{"compound": "GaCl3 adsorbed on the clean Ir(111) surface", "system": "0.98 intact molecules per nm²", "method": "r2SCAN+rVV10", "remark": "at best metastable, as a reacted form is lower in r2SCAN+rVV10", "closest bonding distance of adsorbate Cl to surface Ir [Å]": 2.43, "closest bonding distance of adsorbate Ga to surface Ir [Å]": 2.41, "largest-magnitude change in Ga-Cl bond length on adsorption (signed) [Å]": 0.270}